Calculated properties

Sc6SnSi2Te3 (C2/m, no. 12) was studied in rev-vdW-DF2 (remark: doubtful: it includes the strain energy of another functional's geometry), where its energy of mixing from Sc2SiTe and Sc2SnTe in the R-3m structure equals 6.615 meV/atom.